Relaxed structures from a DFT study of Mg on Si's site next to interstitial F in SiC (P63mc)

They can include metastable forms and reference structures, such as a clean host or a free molecule. Learned potentials proposed many of the starting structures, and made any amorphous part.

A periodic cell (C200FMgSi199, charge -1), relaxed in r2SCAN:
401
Lattice="15.3894 0 0 -7.6947 13.3276 0 0 0 20.1543" pbc="T T T"
Si 9.237 -0.001 -0.002
Si 1.536 2.666 0.005
Si 4.617 2.666 0.006
Si 7.698 2.666 0.005
Si 10.776 2.667 0.001
Si 13.848 2.667 0.001
Si -3.078 5.332 0.001
Si -0.002 5.334 0.003
Si 3.077 5.333 0.004
Si 6.157 5.333 0.004
Si 9.237 5.334 0.003
Si -4.616 7.996 0.001
Si -1.539 7.996 0.001
Si 1.538 7.998 -0.001
Si 7.696 7.998 -0.001
Si -3.078 10.658 0.005
Si 0.001 10.659 0
Si 9.233 10.659 0
Si -4.618 13.325 0.005
Si -1.537 13.325 0.005
C 3.076 -0.001 1.889
C 6.158 0 1.889
C 9.238 -0.001 1.881
C 12.312 0.001 1.885
C 15.386 -0.001 1.881
C 1.537 2.666 1.889
C 4.617 2.667 1.888
C 7.697 2.666 1.889
C 10.776 2.667 1.886
C 13.848 2.667 1.886
C -3.078 5.332 1.889
C -0.002 5.334 1.888
C 3.078 5.334 1.888
C 6.156 5.334 1.888
C 9.236 5.334 1.888
C -4.616 7.997 1.889
C -1.539 7.997 1.889
C 1.538 7.999 1.884
C 4.617 8.001 1.88
C 7.697 7.999 1.884
C -3.078 10.659 1.889
C 0.001 10.659 1.884
C 3.078 10.663 1.884
C 6.156 10.663 1.884
C 9.233 10.659 1.884
Si -0.004 1.775 2.513
Si 3.079 1.779 2.52
Si 6.155 1.779 2.52
Si 9.239 1.775 2.513
Si 12.312 1.777 2.519
Si -1.539 4.444 2.521
Si 1.537 4.445 2.517
Si 4.617 4.442 2.52
Si 7.697 4.445 2.517
Si 10.773 4.444 2.521
Si -3.078 7.109 2.522
Si 0 7.11 2.521
Si 3.078 7.114 2.512
Si 6.156 7.114 2.512
Si 9.234 7.11 2.521
Si -4.617 9.774 2.521
Si -1.538 9.774 2.521
Si 1.54 9.775 2.518
Si 4.617 9.776 2.516
Si 7.694 9.775 2.518
Si -6.161 12.436 2.511
Si -3.078 12.437 2.516
Si 0.006 12.436 2.511
Si 3.08 12.439 2.517
Si 6.154 12.439 2.517
C -0.009 1.773 4.399
C 3.078 1.779 4.41
C 6.156 1.779 4.41
C 9.243 1.773 4.399
C 12.312 1.777 4.411
C -1.539 4.444 4.415
C 1.537 4.446 4.405
C 4.617 4.445 4.41
C 7.698 4.446 4.405
C 10.773 4.444 4.415
C -3.078 7.11 4.416
C 0 7.11 4.415
C 3.078 7.12 4.398
C 6.156 7.12 4.398
C 9.234 7.11 4.415
C -4.617 9.775 4.415
C -1.538 9.775 4.415
C 1.541 9.776 4.41
C 4.617 9.778 4.409
C 7.693 9.776 4.41
C -6.167 12.434 4.394
C -3.078 12.438 4.402
C 0.012 12.434 4.394
C 3.081 12.439 4.409
C 6.153 12.439 4.409
Si 9.238 -0.001 5.032
Si 12.312 0.001 5.037
Si 15.386 -0.001 5.032
Si -1.54 2.665 5.037
Si 1.528 2.662 5.017
Si 7.706 2.662 5.017
Si 10.774 2.665 5.037
Si -3.078 5.332 5.042
Si 0.001 5.332 5.041
Si 3.077 5.346 5.017
Si 6.157 5.346 5.017
Si 9.233 5.332 5.041
Si -4.617 7.999 5.042
Si -1.538 7.999 5.042
Si 1.541 8.001 5.036
Si 4.617 8.003 5.032
Si 7.694 8.001 5.036
Si -3.078 10.666 5.041
Si 0.003 10.663 5.036
Si 3.079 10.664 5.036
Si 6.155 10.664 5.036
Si 9.231 10.663 5.036
Si -4.631 13.321 5.01
Si -1.524 13.321 5.01
Si 4.617 2.668 5.06
C 9.239 -0.001 6.92
C 12.312 0.001 6.924
C 15.384 -0.001 6.92
C 1.508 2.657 6.883
C 7.727 2.657 6.883
C 10.778 2.665 6.923
C 13.845 2.665 6.923
C -3.078 5.332 6.929
C 0 5.333 6.93
C 9.234 5.333 6.93
C 3.072 5.367 6.883
C 6.162 5.367 6.883
C -4.617 7.999 6.929
C -1.538 7.999 6.929
C 1.538 8.005 6.921
C 4.617 8.005 6.919
C 7.696 8.005 6.921
C -3.078 10.666 6.93
C 0.005 10.66 6.922
C 3.079 10.665 6.923
C 6.155 10.665 6.923
C 9.229 10.66 6.922
C -4.649 13.307 6.87
C -1.506 13.307 6.87
C 4.617 2.668 6.956
Si 4.617 0.778 7.489
Si 1.54 0.891 7.541
Si 7.695 0.891 7.541
Si 2.989 3.609 7.512
Si 6.245 3.609 7.512
Si 4.617 6.223 7.542
Si 10.774 0.889 7.556
Si 13.85 0.889 7.556
Si -0.008 3.551 7.564
Si 9.242 3.551 7.564
Si 12.312 3.553 7.559
Si -1.538 6.221 7.561
Si 1.538 6.233 7.561
Si 7.696 6.233 7.561
Si 10.772 6.221 7.561
Si -3.078 8.889 7.561
Si 0.003 8.889 7.558
Si 3.078 8.889 7.555
Si 6.156 8.889 7.555
Si 9.231 8.889 7.558
Si -4.625 11.55 7.562
Si -1.53 11.55 7.562
Si 1.54 11.552 7.556
Si 4.617 11.553 7.556
Si 7.694 11.552 7.556
C 4.617 0.584 9.268
Mg 4.617 2.667 9.276
C 2.855 3.689 9.324
C 6.379 3.689 9.324
C 1.542 0.891 9.438
C 7.692 0.891 9.438
C 4.617 6.223 9.438
C 10.775 0.887 9.453
C 13.848 0.887 9.453
C -0.038 3.547 9.461
C 9.272 3.547 9.461
C 12.312 3.554 9.454
C -1.541 6.222 9.455
C 10.775 6.222 9.455
C 1.524 6.263 9.456
C 7.71 6.263 9.456
C -3.078 8.884 9.456
C 0.002 8.887 9.453
C 3.079 8.892 9.451
C 6.155 8.892 9.451
C 9.233 8.887 9.453
C -4.647 11.516 9.46
C -1.508 11.516 9.46
C 1.543 11.552 9.452
C 4.617 11.553 9.452
C 7.691 11.552 9.452
Si 1.541 2.686 10.05
Si 7.693 2.686 10.05
Si 3.058 5.329 10.042
Si 6.176 5.329 10.042
Si -4.598 13.314 10.037
Si -1.557 13.314 10.037
Si 0.009 0.006 10.068
Si 9.226 0.006 10.068
Si 12.312 0 10.073
Si 10.784 2.666 10.076
Si 13.839 2.666 10.076
Si -3.078 5.331 10.074
Si 0.003 5.331 10.069
Si 9.231 5.331 10.069
Si -4.618 7.999 10.073
Si -1.537 7.999 10.073
Si 1.534 8.01 10.074
Si 4.617 7.993 10.066
Si 7.701 8.01 10.074
Si -3.078 10.667 10.07
Si 0.008 10.652 10.076
Si 3.079 10.666 10.073
Si 6.155 10.666 10.073
Si 9.226 10.652 10.076
F 4.617 2.303 11.013
C 0.003 0.003 11.965
C 3.086 0.019 11.97
C 6.149 0.019 11.97
C 9.231 0.003 11.965
C 12.312 0.001 11.966
C 1.552 2.666 11.973
C 7.682 2.666 11.973
C 10.776 2.666 11.97
C 13.848 2.666 11.97
C -3.078 5.332 11.966
C 0.004 5.331 11.967
C 3.079 5.33 11.959
C 6.156 5.33 11.959
C 9.231 5.331 11.967
C -4.617 7.999 11.966
C -1.538 7.999 11.966
C 1.538 8.003 11.968
C 4.617 7.998 11.962
C 7.696 8.003 11.968
C -6.158 10.663 11.97
C -3.078 10.67 11.968
C 0.003 10.663 11.97
C 3.078 10.665 11.966
C 6.156 10.665 11.966
C 4.617 2.656 12.399
Si 0.002 1.782 12.593
Si 9.233 1.782 12.593
Si 12.312 1.777 12.598
Si -1.537 4.444 12.593
Si 1.544 4.441 12.598
Si 7.69 4.441 12.598
Si 10.771 4.444 12.594
Si -3.078 7.11 12.593
Si 0.002 7.109 12.593
Si 3.076 7.109 12.588
Si 6.159 7.109 12.588
Si 9.233 7.109 12.593
Si -4.616 9.778 12.593
Si -1.54 9.778 12.593
Si 1.54 9.777 12.598
Si 4.617 9.774 12.591
Si 7.695 9.777 12.598
Si -6.148 12.442 12.591
Si -0.007 12.442 12.591
Si 3.076 12.442 12.592
Si 6.158 12.442 12.592
Si -3.078 12.451 12.602
Si 3.012 1.747 12.732
Si 6.222 1.747 12.732
Si 4.617 4.506 12.653
C -0.003 1.778 14.497
C 9.237 1.778 14.497
C 12.312 1.777 14.496
C -1.539 4.443 14.493
C 1.541 4.439 14.504
C 7.694 4.439 14.504
C 10.773 4.443 14.493
C 4.617 4.45 14.541
C -3.078 7.109 14.491
C 0 7.108 14.492
C 3.078 7.106 14.492
C 6.156 7.106 14.492
C 9.234 7.108 14.492
C -4.616 9.774 14.493
C -1.539 9.774 14.493
C 1.541 9.773 14.495
C 4.617 9.773 14.491
C 7.693 9.773 14.495
C -6.156 12.436 14.496
C -3.078 12.444 14.509
C 0.001 12.436 14.496
C 3.078 12.439 14.491
C 6.156 12.439 14.491
C 3.047 1.759 14.593
C 6.188 1.759 14.593
Si 0 -0.001 15.115
Si 9.235 -0.001 15.115
Si 12.312 0 15.113
Si -1.541 2.666 15.115
Si 10.775 2.666 15.115
Si -3.078 5.332 15.113
Si 0 5.332 15.116
Si 3.072 5.335 15.134
Si 6.162 5.335 15.134
Si 9.234 5.332 15.116
Si -4.616 7.997 15.113
Si -1.539 7.997 15.113
Si 1.54 7.996 15.113
Si 4.617 7.995 15.112
Si 7.695 7.996 15.113
Si -3.078 10.662 15.118
Si 0.002 10.66 15.115
Si 3.079 10.662 15.113
Si 6.155 10.662 15.113
Si 9.233 10.66 15.115
Si 1.519 2.668 15.154
Si 4.617 2.658 15.162
Si 7.715 2.668 15.154
Si -4.624 13.309 15.154
Si -1.531 13.309 15.154
C 0 0 17.006
C 9.234 0 17.006
C 12.312 0 17.003
C -1.54 2.667 17.007
C 1.529 2.67 17.033
C 4.617 2.665 17.038
C 7.705 2.67 17.033
C 10.774 2.667 17.007
C -3.078 5.332 17.004
C -0.002 5.332 17.008
C 3.074 5.333 17.019
C 6.16 5.333 17.019
C 9.236 5.332 17.008
C -4.616 7.996 17.004
C -1.539 7.996 17.004
C 1.539 7.996 17.004
C 4.617 7.996 17.004
C 7.695 7.996 17.004
C -6.155 10.66 17.006
C -3.078 10.659 17.01
C 0 10.66 17.006
C 3.079 10.662 17.003
C 6.156 10.662 17.003
C -4.618 13.317 17.033
C -1.537 13.317 17.033
Si 1.536 0.887 17.647
Si 7.698 0.887 17.647
Si 10.774 0.889 17.634
Si 13.85 0.889 17.634
Si -0.007 3.558 17.648
Si 9.241 3.558 17.648
Si 12.312 3.555 17.635
Si -1.54 6.221 17.635
Si 1.536 6.221 17.641
Si 4.617 6.221 17.641
Si 7.698 6.221 17.641
Si 10.774 6.221 17.635
Si -3.078 8.883 17.636
Si 0 8.884 17.634
Si 3.078 8.885 17.633
Si 6.156 8.885 17.633
Si 9.234 8.884 17.634
Si -4.617 11.542 17.648
Si -1.538 11.542 17.648
Si 1.539 11.549 17.634
Si 7.695 11.549 17.634
Si 4.617 11.551 17.633
Si 4.617 0.882 17.655
Si 3.074 3.556 17.652
Si 6.161 3.556 17.652
C 1.537 0.888 19.538
C 4.617 0.887 19.543
C 7.697 0.888 19.538
C 10.774 0.89 19.529
C 13.85 0.89 19.529
C -0.004 3.557 19.539
C 3.076 3.555 19.541
C 6.158 3.555 19.541
C 9.238 3.557 19.539
C 12.312 3.556 19.53
C -1.54 6.221 19.531
C 1.537 6.221 19.534
C 4.617 6.221 19.533
C 7.697 6.221 19.534
C 10.774 6.221 19.531
C -3.078 8.883 19.531
C -0.001 8.884 19.528
C 3.077 8.885 19.527
C 6.157 8.885 19.527
C 9.235 8.884 19.528
C -4.616 11.546 19.539
C -1.539 11.546 19.539
C 1.539 11.55 19.529
C 7.695 11.55 19.528
C 4.617 11.551 19.528
Si 12.312 0.001 20.152
Si 15.387 -0.001 20.152
Si 4.617 7.999 20.151
Si 3.078 10.662 20.151
Si 6.156 10.662 20.151

A periodic cell (C200FMgSi199, charge +1, net moment 2 μB), relaxed in HSEsol:
401
Lattice="15.3109 0 0 -7.6554 13.2596 0 0 0 20.0429" pbc="T T T"
Si 4.59 2.652 0.002
Si 7.655 2.652 0.003
Si 10.72 2.652 0.002
Si -3.058 5.306 0.002
Si 0 5.305 -0.001
Si 3.058 5.306 0.002
Si 6.122 5.307 0.003
Si 9.188 5.307 0.003
Si -4.591 7.959 0
Si -1.53 7.956 -0.001
Si 1.53 7.956 -0.001
Si 4.59 7.959 0
Si 0 10.605 0
Si -1.533 13.258 0.001
Si 1.532 13.258 0.001
C 0 -0.001 1.874
C -1.529 2.652 1.874
C 1.528 2.652 1.874
C 4.591 2.65 1.88
C 7.655 2.651 1.88
C 10.719 2.65 1.88
C -3.059 5.305 1.879
C 0 5.304 1.879
C 3.059 5.305 1.879
C 6.124 5.306 1.881
C 9.187 5.306 1.881
C -4.591 7.958 1.877
C -1.531 7.955 1.879
C 1.53 7.955 1.879
C 4.591 7.958 1.877
C 7.655 7.96 1.873
C -6.125 10.607 1.876
C -3.063 10.605 1.875
C 0 10.605 1.878
C 3.062 10.605 1.875
C 6.124 10.607 1.876
C -4.597 13.257 1.871
C -1.533 13.258 1.879
C 1.532 13.258 1.879
C 4.596 13.257 1.871
Si 0 1.766 2.5
Si 3.055 1.764 2.493
Si 6.124 1.767 2.499
Si 9.186 1.767 2.499
Si 12.255 1.764 2.493
Si -1.53 4.419 2.503
Si 1.529 4.419 2.503
Si 4.589 4.421 2.497
Si 7.655 4.419 2.499
Si 10.721 4.421 2.497
Si -3.061 7.073 2.504
Si 0 7.071 2.504
Si 3.061 7.073 2.504
Si 6.124 7.079 2.495
Si 9.187 7.079 2.495
Si -4.594 9.724 2.502
Si -1.532 9.722 2.503
Si 1.531 9.722 2.503
Si 4.594 9.724 2.502
Si 7.655 9.726 2.501
Si -6.127 12.374 2.5
Si -3.068 12.372 2.494
Si 0 12.371 2.498
Si 3.068 12.372 2.494
Si 6.126 12.374 2.5
C 0 1.764 4.384
C 3.051 1.759 4.373
C 6.124 1.766 4.389
C 9.186 1.766 4.389
C 12.26 1.759 4.373
C -1.531 4.418 4.389
C 1.53 4.418 4.389
C 4.59 4.42 4.381
C 7.655 4.418 4.389
C 10.72 4.42 4.381
C -3.063 7.071 4.39
C 0 7.07 4.391
C 3.062 7.071 4.39
C 6.124 7.083 4.375
C 9.186 7.083 4.375
C -4.595 9.723 4.386
C -1.532 9.722 4.389
C 1.532 9.722 4.389
C 4.595 9.723 4.386
C 7.655 9.725 4.387
C -6.128 12.372 4.385
C -3.072 12.369 4.375
C 0 12.371 4.381
C 3.072 12.369 4.375
C 6.127 12.372 4.385
Si -1.527 2.648 5.001
Si 1.527 2.648 5.001
Si 4.575 2.644 4.972
Si 7.655 2.649 5.001
Si 10.735 2.644 4.972
Si -3.06 5.304 5.005
Si 0 5.303 5.008
Si 3.06 5.304 5.005
Si 6.121 5.319 4.973
Si 9.19 5.319 4.973
Si -4.593 7.958 5.003
Si -1.531 7.955 5.008
Si 1.53 7.955 5.008
Si 4.592 7.958 5.003
Si 7.655 7.961 5.001
Si -3.065 10.604 5.003
Si 0 10.604 5.006
Si 3.065 10.604 5.003
Si 6.125 10.607 5.005
Si 9.185 10.607 5.005
Si -1.543 13.246 4.978
Si 1.543 13.246 4.978
Si -4.599 13.254 4.999
Si 4.599 13.254 4.999
Si 7.655 13.257 5.004
C 4.556 2.634 6.841
C 10.754 2.634 6.841
C 6.118 5.338 6.845
C 9.192 5.338 6.845
C -1.56 13.233 6.846
C 1.559 13.233 6.846
C -1.525 2.646 6.882
C 1.524 2.646 6.882
C 7.655 2.646 6.932
C -3.062 5.302 6.889
C 0 5.302 6.889
C 3.062 5.302 6.889
C -4.593 7.96 6.884
C -1.532 7.954 6.889
C 1.531 7.954 6.889
C 4.593 7.96 6.884
C 7.655 7.958 6.884
C -3.069 10.601 6.883
C 0 10.605 6.889
C 3.068 10.601 6.883
C 6.126 10.605 6.886
C 9.184 10.605 6.886
C -4.599 13.254 6.881
C 4.599 13.254 6.881
C 7.655 13.255 6.885
Si 7.655 0.758 7.444
Si 6.029 3.585 7.405
Si 9.281 3.585 7.405
Si 1.527 0.88 7.511
Si 4.585 0.874 7.497
Si 10.725 0.874 7.497
Si 13.783 0.88 7.511
Si 0 3.533 7.511
Si 3.043 3.533 7.507
Si 12.267 3.533 7.507
Si -1.529 6.187 7.516
Si 1.529 6.187 7.516
Si 4.585 6.2 7.511
Si 7.655 6.194 7.499
Si 10.725 6.2 7.511
Si -3.063 8.838 7.513
Si 0 8.836 7.516
Si 3.063 8.838 7.513
Si 6.124 8.841 7.513
Si 9.187 8.841 7.513
Si -4.597 11.486 7.512
Si -1.541 11.474 7.513
Si 1.541 11.474 7.513
Si 4.596 11.486 7.512
Si 7.655 11.489 7.513
Mg 7.655 2.637 9.156
C 5.836 3.697 9.248
C 9.474 3.697 9.248
C 7.655 0.617 9.283
C 1.528 0.879 9.399
C 4.591 0.879 9.387
C 10.719 0.879 9.387
C 13.782 0.879 9.399
C 0 3.535 9.398
C 3.026 3.534 9.396
C 12.284 3.534 9.396
C -1.529 6.187 9.402
C 1.529 6.187 9.402
C 4.58 6.21 9.402
C 7.655 6.184 9.394
C 10.73 6.21 9.402
C -3.063 8.834 9.399
C 0 8.836 9.401
C 3.062 8.834 9.399
C 6.126 8.84 9.401
C 9.185 8.84 9.401
C -4.598 11.487 9.399
C -1.552 11.461 9.4
C 1.552 11.461 9.4
C 4.597 11.487 9.399
C 7.655 11.489 9.4
Si -1.514 2.643 10.023
Si 1.514 2.643 10.023
Si 4.546 2.637 10.02
Si 10.764 2.637 10.02
Si -3.057 5.304 10.021
Si 0 5.302 10.021
Si 3.056 5.304 10.021
Si 6.115 5.34 10.036
Si 9.195 5.34 10.036
Si -4.592 7.97 10.026
Si -1.531 7.954 10.021
Si 1.53 7.954 10.021
Si 4.592 7.97 10.026
Si 7.655 7.961 10.022
Si -3.075 10.595 10.023
Si 0 10.603 10.018
Si 3.074 10.595 10.023
Si 6.127 10.608 10.021
Si 9.183 10.608 10.021
Si -1.542 13.235 10.014
Si 1.542 13.235 10.014
Si -4.599 13.253 10.017
Si 4.599 13.253 10.017
Si 7.655 13.254 10.02
F 7.656 3.019 10.885
C 0 -0.001 11.9
C 3.063 0 11.898
C 6.126 0.005 11.901
C 9.185 0.005 11.901
C 12.247 0 11.898
C -1.53 2.65 11.902
C 1.529 2.65 11.902
C 4.601 2.653 11.901
C 10.709 2.653 11.901
C 0 5.303 11.9
C 3.065 5.301 11.902
C 6.134 5.296 11.921
C 9.176 5.296 11.921
C 12.245 5.301 11.902
C -4.594 7.957 11.904
C -1.532 7.955 11.9
C 1.531 7.955 11.9
C 4.593 7.957 11.904
C 7.655 7.954 11.904
C -6.125 10.607 11.901
C -3.065 10.605 11.902
C 0 10.61 11.9
C 3.064 10.605 11.902
C 6.124 10.607 11.901
C 7.655 2.68 12.274
Si 0 1.765 12.532
Si 3.057 1.766 12.53
Si 12.254 1.766 12.53
Si -1.531 4.42 12.529
Si 1.53 4.42 12.529
Si 4.593 4.422 12.542
Si 10.717 4.422 12.542
Si -3.061 7.072 12.53
Si 0 7.072 12.528
Si 3.061 7.072 12.53
Si 6.12 7.079 12.539
Si 9.19 7.079 12.539
Si -4.595 9.725 12.533
Si -1.531 9.723 12.528
Si 1.531 9.723 12.528
Si 4.594 9.725 12.533
Si 7.655 9.726 12.53
Si -6.125 12.375 12.528
Si -3.065 12.371 12.529
Si 0 12.375 12.534
Si 3.064 12.371 12.529
Si 6.125 12.375 12.528
Si 6.073 1.737 12.608
Si 9.237 1.737 12.608
Si 7.655 4.504 12.691
C 0 1.769 14.414
C 3.063 1.771 14.415
C 12.247 1.771 14.415
C -1.532 4.421 14.413
C 1.531 4.421 14.413
C 4.598 4.422 14.427
C 10.713 4.422 14.427
C -3.062 7.073 14.414
C 0 7.073 14.412
C 3.062 7.073 14.414
C 6.121 7.078 14.423
C 9.189 7.078 14.423
C -4.593 9.727 14.416
C -1.531 9.725 14.413
C 1.53 9.725 14.413
C 4.592 9.727 14.416
C 7.655 9.726 14.414
C -6.124 12.378 14.412
C -3.061 12.378 14.415
C 0 12.38 14.42
C 3.06 12.378 14.415
C 6.123 12.378 14.412
C 6.115 1.765 14.469
C 9.196 1.765 14.469
C 7.655 4.462 14.526
Si 0 0.001 15.033
Si 3.062 0.001 15.034
Si 12.248 0.001 15.034
Si -1.53 2.654 15.034
Si 1.529 2.654 15.034
Si -3.06 5.307 15.038
Si 0 5.306 15.033
Si 3.059 5.307 15.038
Si -4.589 7.962 15.038
Si -1.53 7.957 15.033
Si 1.53 7.957 15.033
Si 4.589 7.962 15.038
Si 7.655 7.962 15.04
Si -6.124 10.61 15.034
Si -3.061 10.608 15.034
Si 0 10.607 15.035
Si 3.061 10.608 15.034
Si 6.124 10.61 15.034
Si 4.583 2.657 15.059
Si 7.655 2.661 15.08
Si 10.728 2.657 15.059
Si 6.108 5.326 15.081
Si 9.202 5.326 15.081
Si -1.533 13.25 15.057
Si 1.532 13.25 15.058
C 0 0.001 16.91
C 3.062 0.002 16.912
C 12.248 0.002 16.912
C -1.531 2.654 16.912
C 1.531 2.654 16.912
C 4.589 2.656 16.929
C 7.655 2.654 16.943
C 10.722 2.656 16.929
C -3.06 5.306 16.917
C 0 5.305 16.911
C 3.06 5.306 16.917
C 6.114 5.313 16.944
C 9.196 5.313 16.944
C -4.591 7.958 16.915
C -1.531 7.957 16.911
C 1.53 7.957 16.911
C 4.591 7.958 16.915
C 7.655 7.958 16.917
C -6.125 10.609 16.911
C -3.061 10.609 16.912
C 0 10.608 16.914
C 3.061 10.609 16.912
C 6.124 10.609 16.911
C -1.531 13.256 16.928
C 1.531 13.256 16.928
Si 1.53 0.885 17.537
Si 4.591 0.884 17.546
Si 10.719 0.884 17.546
Si 13.78 0.885 17.537
Si 0 3.538 17.537
Si 3.057 3.54 17.547
Si 12.253 3.54 17.547
Si -1.529 6.19 17.539
Si 1.528 6.19 17.539
Si -3.06 8.842 17.539
Si 0 8.84 17.539
Si 3.06 8.842 17.539
Si 6.122 8.843 17.54
Si 9.188 8.843 17.54
Si -4.593 11.492 17.538
Si -1.531 11.488 17.546
Si 1.53 11.488 17.546
Si 4.593 11.492 17.538
Si 7.655 11.493 17.538
Si 7.655 0.881 17.554
Si 6.119 3.54 17.557
Si 9.191 3.54 17.557
Si 4.584 6.195 17.554
Si 7.655 6.194 17.554
Si 10.726 6.195 17.554
C 1.53 0.885 19.421
C 4.592 0.884 19.427
C 7.655 0.883 19.433
C 10.718 0.884 19.427
C 13.78 0.885 19.42
C 0 3.538 19.421
C 3.06 3.538 19.428
C 6.122 3.537 19.435
C 9.188 3.537 19.435
C 12.251 3.538 19.428
C -1.53 6.189 19.424
C 1.529 6.189 19.424
C 4.588 6.191 19.433
C 7.655 6.191 19.433
C 10.722 6.191 19.433
C -3.06 8.84 19.422
C 0 8.839 19.423
C 3.06 8.84 19.422
C 6.123 8.841 19.423
C 9.188 8.841 19.423
C -4.593 11.491 19.421
C -1.531 11.49 19.428
C 1.53 11.49 19.428
C 4.593 11.491 19.421
C 7.655 11.492 19.421
Si 0 0 20.038
Si 3.059 -0.001 20.038
Si 12.251 -0.001 20.038
Si -1.529 2.653 20.04
Si 1.528 2.653 20.04
Si 7.655 7.96 20.041
Si -6.125 10.609 20.039
Si -3.063 10.606 20.041
Si 3.062 10.606 20.041
Si 6.124 10.609 20.039
